Calculated properties

HSE06 predicts that monoclinic Nb3MoWAl (Cm) has a density of states within about 0.4 eV of the Fermi level of 0.620 states/eV per atom and an energy of mixing from Mo4WAl and Nb4WAl in the C2/m structure of 0.086 meV/atom.